Computed values

With r2SCAN on r2SCAN+rVV10 geometries, we obtain for an N atom (in C2H11AlHfN3; bonded to H, Al and Hf; donating an H bond to N) of the adsorbed product of the step Hf-N-H* + AlMe3 → Hf-N-AlMe2* + CH4 (earlier: HfCl4 binds at N-H and loses Cl as HCl, then NH3 replaces the grafted group's Cl with NH2, releasing HCl (three times)) on β-Si3N4(0001) with 6.0 NH2 and 6.0 NH per nm² (coverage 0.67 per nm²) (remark: the product may have lower forms) an atoms-in-molecules (AIM) charge on N in the ground state of -1.74 e, a Bader charge of N with the core hole (hole charge included) of -1.43 e and an increase in the adsorbate's Bader electron population with the core hole (an overestimate of the charge transfer) of 0.22.
With transition-state theory with Eckart tunneling on ωB97M-V//ωB97X-D3(BJ), we obtain for the gas-phase ligand exchange TiF4 + SiH(CH3)3 → TiHF3 + SiF(CH3)3 (remark: not checked against measurements) a log10 per-collision reaction probability (HPL, 100 °C) of -17.1, a log10 per-collision reaction probability (HPL, 200 °C) of -14.5, a log10 per-collision reaction probability (HPL, 300 °C) of -12.8 and a log10 per-collision reaction probability (HPL, 400 °C) of -11.6.
Calculations on the gas-phase dissociative ionization e⁻ + CpH → C5H5 (SMILES [C]1=CCC=C1) + H⁺ + 2 e⁻ (parent molecule: cyclopentadiene) with ωB97M-V//ωB97X-D3(BJ) yield a thermochemical onset at 0 K of 18.41 eV.
With RPBE on rescaled r2SCAN geometries, we obtain for a suspended 1.04 nm diameter [110]-oriented nanowire of Mo (Im-3m) (24 atoms per repeat) a largest atomic moment, m_max of 0.13 Bohr magnetons, a minimum atomic magnetic moment m_min (negative when opposite to the largest moment) of -0.01 Bohr magnetons and a net total of the atom-resolved magnetic moments (24-atom cell) of 0.56 Bohr magnetons.
With DFT-r2SCAN, we obtain for a Zn atom (bonded to 3 O; to 4 O without the defect; 2.62 Å from the defect) at an O vacancy holding two H (charge +2; as one H on metal and a hydroxyl; the missing O was bonded to 2 Ga and 2 Zn; nearest metals Ga at 1.8 Å, Ga at 1.9 Å, Zn at 2.6 Å, Zn at 3.4 Å and Zn at 3.6 Å) in low-density a-InGaZnO4 (ρ = 5.24 g/cm³) (remark: such values missed their lab check; a learned potential made the glass; includes a lasting rearrangement of the glass) a ⁶⁷Zn quadrupole coupling constant (C_Q) of 54.0 MHz and an asymmetry parameter of the nuclear quadrupole interaction of 0.44.
With DFT-PBEsol, we obtain for a cluster of 4 ruthenium atoms on an octahedrally coordinated (1T) HfS2 monolayer (lowest form found, unreacted with the surface) (remark: the same calculation in r2SCAN+rVV10 missed its lab check; rests on an intact structure that is metastable against reacting with the surface; the flat form isn't level) an Eb/n relative to isolated adatoms (positive = attractive) of 0.29 eV, an E_detach (one atom to an isolated adatom) of -0.01 eV, a formation energy per atom relative to the bulk metal of 1.78 eV and an average binding energy per atom of the supported cluster, free-atom reference (positive = bound) of 5.99 eV.
Calculations on dissociative electron attachment to gas-phase InF(NH2)2 forming NH2⁻ and InF(NH2) with B2GP-PLYP-D3(BJ)//ωB97X-D3(BJ) (remark: not checked against measurements) yield a thermochemical onset at 0 K of 2.29 eV.
Calculations on cleavage along a (111) plane doped with In at Au sites in Au (Fm-3m) (3.39 In per nm² or 1 per 4 primitive cells of the plane, neutral cell, cut between atomic planes 2.38 Å apart) with DFT-r2SCAN (remark: not checked against measurements) yield an energy per unit cross-sectional area to cleave into two relaxed surfaces of 1.469 J m⁻².
With r2SCAN+rVV10, we obtain for bis(cyclopentadienyl)ruthenium adsorbed on a full inhibitor layer of 3-hexyne (bound by hexyne → C6H9* + ½ H2; 2.7 per nm²), less one molecule per cell, on bare Cu(111) (1.48 nm² cell) a minimum H(molecule)–Cu(surface) distance of 2.72 Å, a height of the precursor's Ru relative to the undisturbed layer's topmost non-H atom of 1.1 Å and a Bader net charge of the adsorbate of -0.04 e.
With DFT-r2SCAN, we obtain for gallium-doped AlN, rocksalt phase, doping level 8.33% of cation sites (stress-free, one quasi-random Al44Ga4N48 cell) (remark: the same calculation in HSE06 missed its lab check) a calculated bandgap energy (counting any defect levels) of 4.58 eV.
Calculations on the reaction Al(acac)(CH3)* → Al(CH3)* + acac* on Al/Rh-terminated RhAl(110) (acac: acetylacetonate) with RPBE//rev-vdW-DF2 (remark: this method puts whole depositions too far uphill) yield a ΔrE for separately adsorbed species of 0.60 eV.
Calculations on the gas-phase dissociative electron attachment e⁻ + SiCl4(NHMe2) → SiCl4⁻ + HNMe2 with PBE0-D3(BJ)//ωB97X-D3(BJ) (remark: not checked against measurements) yield a thermochemical onset at 0 K of -0.59 eV.
With r2SCAN+rVV10, we obtain for the band of the Hf-O stretch of OH bonded to Hf (the 3rd highest in wavenumber of 3 such; 2 modes per cell) at the reacting site before the step Hf-O-H* + SiCl4 → Hf-O-SiCl3* + HCl (earlier: HfCl4 binds at O-H and loses Cl as HCl, then H2O replaces the grafted group's Cl with OH, releasing HCl (three times)) on α-cristobalite SiO2(101) with a single-silanol density of 4.9 nm⁻² (1.6 nm² cell) (remark: such values missed their lab check in r2SCAN+rVV10) a harmonic wavenumber of the lowest mode in the band of 536 cm^-1, a harmonic vibrational frequency of the band's highest mode of 552 cm^-1, a harmonic frequency (E ⊥ surface) of 538 cm^-1 and an IR frequency in the harmonic approximation, with the E-field along the surface of 546 cm^-1.
Calculations on the aqueous equilibrium [Au(H2O)4]³⁺ + C3H2O4²⁻ ⇌ [Au(C3H3O4)(OH)(H2O)2]⁺ + H2O (ligand, in any protonation state: malonate) with ωB97M-V/SMD//B3LYP-D4 with 12 explicit outer waters plus a DLPNO-CCSD(T) correction found without them (remark: the same calculation in ωB97M-V/SMD missed its lab check; the method's mean absolute error on like measurements is 2.3 log units) yield a log10 of the stability constant at 25 °C of 18.5.
With PBE0-D3(BJ)//ωB97X-D3(BJ), we obtain for gaseous CF3CHO (name: trifluoroacetaldehyde) (remark: this method's mean absolute error is over its lab check's limit) an EA (adiabatic) of 0.59 eV.
Calculations on the reaction Ge2H6(g) + H* → GeH3* + GeH4(g) (exchange with a surface group; the molecule's Ge atom gives one of its own H atoms to the leaving group, and takes the surface's) at a surface Si atom on Si(001)-(2×1)-H surface, one C atom located just below the surface reaction site (2.36 nm² cell) with transition-state theory on ωB97M-V//r2SCAN+rVV10 (remark: not checked against measurements) yield a base-10 logarithm of the per-site rate (s⁻¹, per free site) of barrier crossing from the gas at 1 Torr and 400 °C of -6.9, a base-10 logarithm of the per-site rate (s⁻¹, per free site) of barrier crossing from the gas at 1 Torr and 600 °C of -4.5, a base-10 logarithm of the per-site rate (s⁻¹, per free site) of barrier crossing from the gas at 1 Torr and 800 °C of -3.0, a base-10 logarithm of the per-site rate (s⁻¹, per free site) of barrier crossing from the gas at 1 Torr and 1000 °C of -1.9, a lg(k/s⁻¹), adsorbed state → TS, at 400 °C of 0.9 and a lg(k/s⁻¹), adsorbed state → TS, at 600 °C of 3.8.
With CCSD(T)//ωB97X-D3(BJ), we obtain for gaseous RhF (name: rhodium monofluoride) (remark: not checked against measurements; a ground state's spin is unsure; not a one-electron transition, so may not be a spectrum's first strong band) a vertical detachment energy of the anion of 1.46 eV.
With binary-encounter-Bethe (BEB) theory on Hartree-Fock orbitals with an ωB97M-V threshold, we obtain for gaseous InEt3 (name: triethylindium) (remark: not checked against measurements) a ⟨σ_ion v⟩ for Maxwellian electrons at kT_e = 2 eV of 8.1e-16 m³/s, a ⟨σ_ion v⟩ for Maxwellian electrons at kT_e = 3 eV of 5.4e-15 m³/s, a ⟨σ_ion v⟩ for Maxwellian electrons at kT_e = 5 eV of 3.1e-14 m³/s and a ⟨σ_ion v⟩ for Maxwellian electrons at kT_e = 10 eV of 1.5e-13 m³/s.
Calculations on HexSH adsorbed on bare Ru(0001) (coverage 0.99 per nm², intact) with r2SCAN+rVV10 (remark: this method missed its lab check; at best metastable, as a reacted form is lower in r2SCAN+rVV10) yield an adsorption energy E_ads (negative = exothermic) of -2.32 eV.
With HSE06 on r2SCAN geometries, we obtain for a PKA on the Al sublattice of Al2O3 (corundum structure, bonded to 6 O, 190-atom cell at 0 K, kicked along [1 -0.12 -0.88 -0.05], 38° from pointing at a bonded neighbour, on a line that passes 0.8 Å from the Al atom 2.7 Å ahead, one trajectory after a recoil of 81 eV) (remark: not checked against measurements) an E_stored (relaxed defect configuration) of 11.42 eV.
With DFT-r2SCAN, we obtain for the Al_Hf–Al_Hf center in monoclinic HfO2 (charge 0, atom: Al with 6 O at 1.83 to 2.20 Å, part of the defect) a QTAIM atomic charge of Al in the ground state of 2.51 e.
With rev-vdW-DF2, we obtain for solid Ru(C9H11O)(C5H5) (C9H11O has SMILES CCCC([O-])=C1C=CC=C1) (molecular crystal, space group P212121, 4 formula units per primitive cell, hypothetical packing copied from the Fe analogue) a mean Ru-C bond length of 2.184 Å, a shortest C···H contact between neighbouring molecules of 2.66 Å, a shortest nonbonded H...H distance between molecules of 2.16 Å, a shortest O···H contact between neighbouring molecules of 2.49 Å and a shortest Ru···C contact between neighbouring molecules of 4.05 Å.
With r2SCAN+rVV10, we obtain for the etch step (*Ge)3GeH + HCl(g) → (*Ge)2GeHCl + *GeH (HCl breaking the Ge-Ge back bond) on (111)-oriented germanium in which every top surface atom carries one H atom (1.25 nm² cell) a ΔE_ZPE, adsorbed reactant to TS of -0.05 eV, a ZPE(TS) − ZPE(separated reactants) of -0.03 eV, a ZPE correction to the reactant adsorption energy of 0.02 eV and a change in zero-point energy from the separated reactants to the product of 0.06 eV.
Calculations on a Ge_Al center in 2H-AlN (charge 0, spin 1/2, about Cs symmetry, nucleus: Al with 4 N at 1.89 to 1.91 Å, 2.94 Å from the atom with the most spin, mean of 2 alike) with PBEsol on HSE06 geometries (remark: this charge is never the stable one; the isotropic part lacks core polarization) yield an isotropic hyperfine parameter a for ²⁷Al of -5.98 MHz and a ²⁷Al anisotropic hyperfine constant b (A∥ = a + 2b) of 1.11 MHz.
Calculations on Ti6O (P-31c) (r2SCAN structure) with HSE06 + Boltzmann transport with a constant mean free path (remark: the same calculation in r2SCAN missed its lab check) yield an ordinary Hall effect (OHE) coefficient in a weak a-axis magnetic field at 295 K (negative for electrons) of 6.81 ×10⁻¹⁰ m³/C, an initial slope dρ_H/dB of the ordinary Hall resistivity at 295 K for B ∥ c (negative if electron-like) of -5.25 ×10⁻¹⁰ m³/C and a low-field ordinary Hall constant at 295 K, averaged over field directions (positive if hole-like) of 2.79 ×10⁻¹⁰ m³/C.
Calculations on an O atom (bonded to 3 In and 1 Zn; 3.07 Å from the defect) at interstitial H (charge -1; as H on metal; nearest metals In at 1.7 Å, In at 1.9 Å, In at 2.7 Å, In at 2.8 Å and In at 3.4 Å) in amorphous In-Zn oxide (In:Zn = 1:1) with LAK on r2SCAN geometries (remark: such values missed their lab check; a learned potential made the glass; usually not the lowest form at this charge; the sign means little, as η is near 1) yield a nuclear quadrupole coupling constant C_Q of ¹⁷O of 2.90 MHz.
With r2SCAN+rVV10//rev-vdW-DF2, we obtain for the reaction Co(CO)* → Co* + CO* on Co/Si-terminated CoSi(100) precovered with 9.4 SiCl per nm² (1.17 nm² cell) (remark: the same calculation in rev-vdW-DF2 missed its lab check on clean surfaces' barriers; the layer rearranges into a higher form than its reference, and a lower one may exist; the barrier may be too high, as the path starts above the reactants' lowest state; the energy of spin polarization is rev-vdW-DF2's; the slab's lower magnetic state isn't used) a reaction barrier measured from the adsorbed reactant of 1.51 eV and a reverse reaction barrier with respect to separately adsorbed products of 1.46 eV.
With rev-vdW-DF2, we obtain for carbon replacing one tantalum atom 3.7 Å below the nitrogen-terminated (10-11) face of ε-phase TaN (C relaxes off the site) (remark: this method missed its lab check on pure metals; metastable, as a structure with a displaced host atom lies over 1 eV lower) a substitution energy of C for Ta (C referenced to gas-phase CH4 minus 2 H2, Ta to solid Ta) of 8.44 eV.
Calculations on Si–O bond cleavage in Si(OH)3-OSi(OH)3 (a cluster model of SiO2) by NH3 in aqueous solution (3 further explicit waters, etchant at 1 mol/L, associative path) with r2SCAN-D4/SMD//B3LYP-D4 (remark: this method missed its lab check) yield a Gibbs free energy of activation ΔG‡ at 25 °C for the greatest climb from the reactants or any previously reached minimum of 88.1 kJ/mol and a lg(k/s⁻¹) per bond from Eyring theory at 25 °C and c(etchant) = 1 mol/L of -2.6.
With RPBE//r2SCAN+rVV10, we obtain for the etch step *Zr + *OH + HF(g) + NH3(g) → *Zr-F + H2O(g) + NH3(g) (HF turning OH into H2O, with NH3 as the proton's relay) on hydroxylated m-ZrO2(-111) (4.5 bridging OH nm⁻²) (1.33 nm² cell) (remark: not checked against measurements; no saddle was found; the barrier from the intact adsorbed state is unknown) an overall activation energy with desorption included, taken as the largest climb from any state to a later one of 0.88 eV.
Calculations on the reaction Rh(acac)(cod)* + O* → Rh(cyclo[CH2CH2CHCHCH2CHCHCH])(acac)* + OH* on Rh(111) (acac: acetylacetonate, cod: 1,5-cyclooctadiene) with r2SCAN+rVV10//rev-vdW-DF2 (remark: this method puts whole depositions too far uphill; the slab's lower magnetic state isn't used) yield a ΔrE for separately adsorbed species of -0.14 eV.
Calculations on the etch step *NbCl + *Cl → NbCl2(g) (the Nb is an adatom, and takes Cl from the terrace) on Nb(110) with a terrace Cl density of 0.8 per nm² (1.23 nm² cell) with rev-vdW-DF2//r2SCAN+rVV10 (remark: not checked against measurements; its electronic state is in doubt) yield an Ea of 0.43 eV and a backward barrier from the adsorbed product state of 0.37 eV.